First-principles data

| formula | case | method | remark | O 1s chemical shift relative to the same atom in the absence of the defect [eV] |
|---|---|---|---|---|
| a-HfO₂/a-SiO₂ stack | O atom (bonded to 2 Si at 1.71 to 1.77 Å and 1 Hf at 2.13 Å; 1.5 Å from the defect's centre; 0.7 Å into the amorphous SiO2 from the interface) at an O vacancy (charge +2; 0.3 Å into the amorphous HfO2 from the interface) in a stack | r2SCAN ΔSCF on HSE06 geometries | atoms' shifts narrowly missed their lab check; one small model of the interface; includes a wider rearrangement of the stack; atoms move off their sites | 3.45 |